DFT results

According to r²SCAN+rVV10 on rev-vdW-DF2 geometries, an ordered monolayer of the thiol C11H24S (R-SH → RS* + H*, R = undecyl, H* on a surface anion) on clean rutile SnO$_2$ (110) surface (molecules packed at 2.33 per nm², 1 to a cell) (remark: not checked against measurements; sensitive to the slab's thickness) has an energy change per molecule on reaction of the gas with the uncoated surface (negative if energy is released) of -3.04 eV.